DFT results

Mo3Sb5Te2 (I4/mmm, no. 139), (312) slab by r2SCAN+rVV10 (remark: may be polar) -> surface energy 1.4 J m⁻²
L12 Pt3Ga, (211) slab by DFT (r2SCAN) -> surface energy 1.8 J m⁻²
Sr2LaGaV2O9 (C2, no. 5), (10-1) slab by DFT (r2SCAN) -> surface energy 1.1 J m⁻²
Mg4B6O12S (I-43m), (310) surface by DFT (r2SCAN) (remark: may be polar) -> surface energy 1.4 J m⁻²